We ran DD-PBE0 on HSE06 geometries on the Nb_Zr–Ge_Zr pair in m-zirconium dioxide (charge -2, spin 1/2, about C1 symmetry, nucleus: Nb with 7 O at 2.00 to 2.28 Å, part of the defect and with the most spin) (remark: transition-metal guests' couplings missed their lab check; the orbital term is left out, and may be large) and found that its axial part (A∥ − A_iso)/2 of the niobium-93 hyperfine tensor is -94.9 MHz. We ran r2SCAN on HSE06 geometries on the S_O–Nb_Hf pair in monoclinic hafnia (space group P2₁/c) (charge 0, spin 1/2, on the O site with 3 Hf at a mean 2.08 Å, about C1 symmetry, nucleus: Nb with 6 O at 2.09 to 2.23 Å and 1 S at 2.31 Å, part of the defect and with the most spin) (remark: transition-metal guests' couplings missed their lab check; the orbital term is left out, and may be large; in a test radical the isotropic part was over 25% off the all-electron value) and found that its axial part (A∥ − A_iso)/2 of the niobium-93 hyperfine tensor is -79.6 MHz.